Computed values

A Ti atom (bonded to 2 N at 2.07 to 2.08 Å, 3 O at 2.11 to 2.58 Å and 1 Cl at 2.35 Å; bonded to the added Cl; in the electrode's outer plane that the polarization points towards) at Cl on N's site (0.9 Å into the electrode from the electrode's outer plane that the polarization points towards) in a stack of TiN(111)/o-Hf₀.₅Zr₀.₅O₂/TiN(111) heterostructure with extra O at an areal density of 5.6 nm⁻² was studied in LAK ΔSCF on r²SCAN geometries (remark: atoms' shifts narrowly missed their lab check; one small model of the interface; the oxide has a head-to-head domain wall), where its Ti 2p BE shift vs. the same atom without the defect equals -0.62 eV.

The Ti(Hf)–Nᵢ pair in monoclinic HfO₂ (charge +3, atom: Ti with 6 O at 1.84 to 2.34 Å and 1 N at 2.29 Å, part of the defect) was studied in PBEsol ΔSCF on r²SCAN geometries (remark: such values missed their lab check, which had only other elements; less sure, as charge may have moved towards the hole), where its ΔE_B(Ti 2p) relative to Ti_Hf (q = 0) equals 0.15 eV.

Within HSE06 ΔSCF on r²SCAN geometries, the Hg(Ti) defect in tetragonal SrTiO₃ (charge -2, atom: Ti with 6 O at 1.80 to 2.03 Å, 3.9 Å from the defect) (remark: such values missed their lab check, which had only other elements) is found to have a Ti 2p binding energy shift with respect to the pristine bulk of -0.39 eV.